When the reaction [C6H6N]* + GaMe3 → Me* + [C6H6N]GaMe2 (GaMe3 = trimethylgallium) at a full inhibitor layer of aniline (bound by aniline + OH* → C6H6N* + H2O; 4.5 per nm²) on a-Al2O3 slab with 7.2 surface OH per nm² (lateral cell area 1.11 nm², under 10 Pa of gas) is calculated with transition-state theory on HSE06-D3(BJ)//r2SCAN+rVV10 (remark: not checked against measurements; from a constrained structure, not a true saddle; one patch of a glass that a learned potential made; the slab has a lower form; with estimated vibrations), the log10 of the rate constant from the adsorbed state in s⁻¹ at 250 °C is -16.9.